First-principles data

| Formula | System | Method | Remark | Energy change on segregation from the most stable site in bulk NiAl (negative for binding) [eV] |
|---|---|---|---|---|
| interstitial C at the asymmetric 52.2° grain boundary (3 -4 0)/(2 -11 10) (Σ75) in CsCl-type NiAl | site ranked 1 of 108 from the most stable by a learned potential, 0.81 solute atoms per nm² | RPBE | not checked against measurements; may depend on the cell's size | -1.70 |